Calculated properties

When the band of the antisymmetric Hf-O stretch of O bonded to three Hf and Mo (mixed with the Mo-O stretch of OH bonded to Hf and Mo; the 3rd highest in wavenumber of 3 such; one mode per cell) at the reacting site after the step O-MoF5* + H2O → O-MoF4(OH)* + HF (earlier: MoF6 binds at O-H and loses F as HF) on hydroxylated m-HfO2(-111) with 2.3 terminal and 2.3 bridging OH groups per nm² (1.3 nm² cell) is calculated with r2SCAN+rVV10 (remark: such values missed their lab check in r2SCAN+rVV10; other bonds also changed, which the equation doesn't show; the product may have lower forms; less sure, as it couples to atoms that were held), the harmonic vibrational frequency is 469 cm-1 and the harmonic vibrational frequency upon H-to-D isotopic substitution is 465 cm-1.
We ran RPBE//r2SCAN+rVV10 on the ligand transfer F* + BCl3 → Cl* + BFCl2, which hands Cl to a top Sn atom (originally bonded to 6 F; already with 1 Cl in place of as many F) on SnF4(001) slab (1.65 nm² cell) (remark: r2SCAN+rVV10 missed its lab check on barriers; the product has a lower form) and found that its Ea,overall (largest rise from any state to a later one, incl. desorption) is 1.22 eV.
When a regular Si-Si bond near the SiO2/relaxed Si0.25Ge0.75(001) interface (0.7 Å into the Si0.25Ge0.75 from interface 2, total charge 0, reaction: Si-Si + NH3 → Si-NH2 + H-Si) is calculated with r2SCAN + harmonic transition-state theory (remark: one path at one site in one model; an end point may not be fully relaxed; only H's modes are counted; no tunnelling; not checked against measurements), the deuterium kinetic isotope effect (kH/kD) for the backward reaction at 125 °C is 1.8 and the deuterium kinetic isotope effect (kH/kD) for the backward reaction at 400 °C is 1.6.
When the reaction CHCHC* → CCHC* + H* on Si-terminated HfSi(210) (axes b < c < a) is calculated with harmonic transition-state theory on rev-vdW-DF2 (remark: this method missed its lab check on barriers), the log10(k1/s⁻¹), forward step, T = 200 °C is 1.4, the log10(k1/s⁻¹), forward step, T = 300 °C is 3.4, the log10(k1/s⁻¹), forward step, T = 400 °C is 4.9 and the lg(k_rev/s⁻¹) at 300 °C, site-normalised, unit coverages is 7.7.